First-principles data

* scandium at a Σ5 coincidence-site-lattice symmetric tilt boundary in fcc Cu, (310) plane and [001] tilt axis, substitutional at Cu site, 4.95 solute atoms/nm²: PBEsol + Landauer transport (remark: the same calculation in r2SCAN missed its lab check on pure metals' clean boundaries; may not be converged) ΔRA relative to the clean boundary 0.187 fΩ m², Sharvin-corrected specific resistance 0.338 fΩ m², mean electron reflection probability 28.0 %, Landauer–Büttiker conductance per unit area 0.8273 ×10¹⁵ S/m²
* cubic BAs in F-43m, F on As's site, charge -1, 1 unpaired electron, F relaxed off the site, no free-carrier scattering, 1e20 defects/cm³: HSE06 (partly with r2SCAN force constants) + T-matrix and Boltzmann transport (remark: the same calculation in r2SCAN missed its lab check on dopants that give free carriers; leaves out scattering by the defect's spin or reorientation) mean rate of pure mass-difference scattering of phonons by defects at 1.5 THz 0.11 ns⁻¹, mean rate of pure mass-difference scattering of phonons by defects at 2 THz 0.35 ns⁻¹, mean rate of pure mass-difference scattering of phonons by defects at 3 THz 1.7 ns⁻¹, mean rate of pure mass-difference scattering of phonons by defects at 4 THz 5.8 ns⁻¹, mean rate of pure mass-difference scattering of phonons by defects at 6 THz 35 ns⁻¹, mean rate of pure mass-difference scattering of phonons by defects at 8 THz 62 ns⁻¹
* amorphous In-Zn-O with In:Zn = 1:1, In atom (bonded to 6 O at 2.11 to 2.23 Å), quenched structure 3, no defects: r2SCAN (remark: such values missed their lab check, which had only other elements; a learned potential made the glass; the sign means little, as η is near 1) nuclear quadrupole interaction constant C_Q(¹¹⁵In) -121 MHz, electric field gradient asymmetry parameter 1
* first intermediate in the aqueous cleavage of the Ge-H bond of Ge(GeH3)(OH)2-H (a cluster model of germanium) by OH⁻, 3 further explicit waters, etchant at 1 mol/L, associative path; at this point: adduct: B3LYP-D4/C-PCM r(Ge–H_leaving) 1.547 angstrom
* bare C54-TiSi2(001), reaction Ru(dmbd)(CO)3 → Ru(dmbd)(CO)2* + CO* (Ru(dmbd)(CO)3 = tricarbonyl(2,3-dimethylbutadiene)ruthenium), 1.57 nm² cell: optB88-vdW//r2SCAN+rVV10 (remark: r2SCAN+rVV10 missed its lab check on barriers; other bonds change too; the slab has a lower form) surface reaction barrier starting from the adsorbed state 0.42 eV, TS energy relative to separated reactants -2.41 eV
* TaN in P-62m, interstitial H, most stable site, H next to 4 Ta and 6 N, H taken from H2 gas: PBEsol on rescaled r2SCAN geometries (remark: not checked against measurements) solution energy without ZPE correction 0.78 eV, impurity solution energy after r2SCAN zero-point correction 0.89 eV
* gas-phase dissociative ionization e⁻ + GaMe(CF3) → Ga(CF3) + CH3⁺ + 2 e⁻: ωB97M-V//ωB97X-D3(BJ) (remark: not checked against measurements) thermochemical threshold E_th(0 K) 11.01 eV
* slab model of the orthorhombic Pca21 ZrO2 (101) surface (free-standing, 8 cation layers), P along c, adsorption of 2 OH⁻ on the P+ surface and 2 H⁺ on the P− surface per 37 Å²: r2SCAN+rVV10 (remark: not checked against measurements; it may have no barrier to the lower form; only metastable) interplanar spacing of cation planes 7 and 8, indexed from the surface the polarization points toward 1.708 angstrom
* amorphous InGaZnO4 of low density (5.24 g/cm³), Ga atom (bonded to 4 O; 3.57 Å from the defect) at an O vacancy (charge +2; the missing O was bonded to 1 In, 1 Ga and 1 Zn; nearest metals In at 2.2 Å, Zn at 2.7 Å, Ga at 2.8 Å, Zn at 3.0 Å and Zn at 3.2 Å): LAK on r2SCAN geometries (remark: such values missed their lab check; a learned potential made the glass) C_Q (e²qQ/h) of ⁷¹Ga -17.1 MHz
* uncharged aqueous species [Ni(H3SiO4)2(H2O)4], octahedral, triplet, ligand bound by 1 O and 1 OH, protonated at O ×5 and coordinated O; ligand, in any protonation state: silicate: B3LYP-D4/C-PCM with no outer waters Ni–O bond distance to the ligand 2.031 angstrom, bond length from Ni to the ligand's OH 2.133 Å, shortest Ni–O_w bond distance 2.093 angstrom, longest Ni–OH2 bond length 2.115 angstrom
* clean (110) facet of W, WCl5 adsorbed on a full inhibitor layer of butanethiol (bound by BuSH → C4H9* + S* + ½ H2; 2.7 per nm²), less one molecule per cell,, 1.48 nm² supercell, gas pressure 10 Pa: transition-state theory on rev-vdW-DF2//r2SCAN+rVV10 (remark: not checked against measurements; with estimated vibrations) log10 of the equilibrium fractional coverage by the intact molecule at 400 °C, ignoring reactions 0.0
* ZrAuGa in P-6m2, r2SCAN structure: r2SCAN + Boltzmann transport with a constant relaxation time (remark: this method missed its lab check on Hall coefficients for a constant mean free path; the mean Hall coefficient's sign depends on the scattering that is assumed) ordinary R_H (B ∥ a, B → 0, 295 K) 18.8 ×10⁻¹⁰ m³/C, 295 K low-field ordinary Hall coefficient (B along c, electrons negative, holes positive) 45.0 ×10⁻¹⁰ m³/C, orientationally averaged weak-field ordinary Hall coefficient at 295 K 27.5 ×10⁻¹⁰ m³/C
* clean (0001) facet of Ru, reaction [S]* + HfCl4 → Cl* + [S]HfCl3* at a full inhibitor layer of benzenethiol (bound by PhSH → C6H5* + S* + ½ H2; 1.9 per nm²), slab cell with a surface area of 1.57 nm²: optB88-vdW//r2SCAN+rVV10 (remark: not checked against measurements; an unconfirmed saddle) TS energy relative to separated reactants -0.42 eV, surface reaction barrier starting from the adsorbed state 0.37 eV
* Ga-O hydrolysis step in acidic wet etching of Ga2O3 (modeled by the Ga(OH)2(H2O)-OGa(OH)2(H2O) cluster) with aqueous H3O⁺, hydrolytic pathway, 1 M etchant, 3 added explicit waters: ωB97M-V/C-PCM//B3LYP-D4 (remark: this method missed its lab check; the metal has fewer neighbors than in many solids, so may react far more easily than its film; the metal may hold too few waters; ωB97M-V's barriers on metals are below measured ones; forms with a further bridge, which can be much lower, were left out) overall free-energy barrier ΔG‡ (25 °C, largest climb from the reactants or any earlier minimum) 30.0 kJ mol⁻¹, log₁₀(k_TST/s⁻¹) per bond (25 °C, [etchant] = 1 M) 7.5
* a-Si3N4 with 4.3 NH2/nm² and 4.3 NH/nm², reaction pyrrole → NC4H4* + H* (by N-H scission, opening one of the surface's Si-N bonds), 1.16 nm² supercell, gas pressure 10 Pa: transition-state theory on ωB97M-V//r2SCAN+rVV10 (remark: r2SCAN+rVV10 missed its lab check on sticking probabilities; a lower path may exist; its edge-sharing tetrahedra may be unusually reactive; one patch of a glass that a learned potential made; the product can fall back, so it assumes a further step that takes 1 s; the slab has a lower form) log10(r_net / s⁻¹) per site at 150 °C, competing reactions neglected -8.7, log10(r_net / s⁻¹) per site at 250 °C, competing reactions neglected -7.2, log10(r_net / s⁻¹) per site at 350 °C, competing reactions neglected -7.7, log10(r_net / s⁻¹) per site at 450 °C, competing reactions neglected -8.4
* Cu2O(100) with a bridging OH density of 5.6 nm⁻², as a model of the native oxide on Cu, reaction O-H* + Ru(C6H6)(chd) → O-Ru(C6H6)(chd·H)* (Ru(C6H6)(chd) = (benzene)(1,3-cyclohexadiene)ruthenium), 1.43 nm² supercell, gas pressure 10 Pa: transition-state theory on optB88-vdW//r2SCAN+rVV10 (remark: r2SCAN+rVV10 missed its lab check on sticking probabilities; a lower path may exist; the product can fall back, so it assumes a further step that takes 1 s; with estimated vibrations) log10(r_net / s⁻¹) per site at 150 °C, competing reactions neglected -11.1, log10(r_net / s⁻¹) per site at 250 °C, competing reactions neglected -11.5, log10(r_net / s⁻¹) per site at 350 °C, competing reactions neglected -11.8, log10(r_net / s⁻¹) per site at 450 °C, competing reactions neglected -12.0
* diamond cubic Si, Ni(i) defect, neutral defects at 1e20 cm⁻³: PBEsol (partly with r2SCAN force constants) + T-matrix and Boltzmann transport (remark: the same calculation in r2SCAN missed its lab check; rough, as an atom is too loosely held to be harmonic) average phonon-defect scattering rate at 1 THz 0.27 ns⁻¹, average phonon-defect scattering rate at 1.5 THz 60 ns⁻¹, average phonon-defect scattering rate at 2 THz 8.4 ns⁻¹, average phonon-defect scattering rate at 3 THz 110 ns⁻¹, average phonon-defect scattering rate at 4 THz 86 ns⁻¹, average phonon-defect scattering rate at 6 THz 120 ns⁻¹
* aqueous reaction H2O + H8Si4 (SMILES [SiH2]1[SiH2][SiH2][SiH2]1) → SiH2(OH)(SiH2SiH2SiH3), solutes in molecular (undissociated) form, 1 M in pure water, implicit solvation only: LC-ωPBE-D3(BJ)/SMD//B3LYP-D4 (remark: checked against only a few measurements) Gibbs free energy of reaction at 25 °C -89.0 kJ mol⁻¹
* sinoite (Si2N2O), V(O)–V(O) pair, charge -2, atom: O with 2 Si at 1.63 Å, 3.4 Å from the defect: HSE06 ΔSCF on r2SCAN geometries (remark: such values missed their lab check) ΔE_B(O 1s) relative to the perfect crystal -1.28 eV
* CH3 adsorbate on the Si termination of TiSi(210) (axis convention b < c < a): rev-vdW-DF2 (remark: this method missed its lab check on binding energies) harmonic-oscillator adsorption free energy at 10 Pa, 200 °C -0.78 eV, harmonic-oscillator adsorption free energy at 10 Pa, 300 °C -0.53 eV, harmonic-oscillator adsorption free energy at 10 Pa, 400 °C -0.28 eV
* gas-phase ligand-exchange reaction ZnCl2 + Al(C2H5)3 → Zn(C2H5)Cl + Al(C2H5)2Cl: PBE0-D3(BJ)//ωB97X-D3(BJ) (remark: not checked against measurements) heat of reaction ΔH at 298 K -50.0 kJ mol⁻¹
* bare α-Al2O3(0001), top Al atom (originally bonded to 3 O) carrying 3 Cl and 1 CO (the surface has 3 H on its O atoms), 1.37 nm² cell: r2SCAN+rVV10 (remark: a state may be metastable) atoms-in-molecules (AIM) Bader charge of Al 2.53 e, total net charge on the ligands (Bader) -2.54 e, Al atom outward displacement 2.16 angstrom, shortest Al–surface bond length 1.83 angstrom, number of bonds still linking the Al atom to the surface 2
* vacancy of B beside a vacancy of N in free-standing monolayer h-BN: r2SCAN+rVV10 stable charge state at midgap Fermi level -1 e
* gas-phase oxidative addition WCp2 + NH3 → WH(NH2)Cp2: ωB97X-D3(BJ) Hirshfeld partial charge on the W atom of the first reactant 0.20 e, second reactant's reacting N–H bond length 1.01 angstrom, MBO(N–H) for the reacting bond in the second reactant 1.00, Hirshfeld charge of the nitrogen atom in the second reactant -0.33 e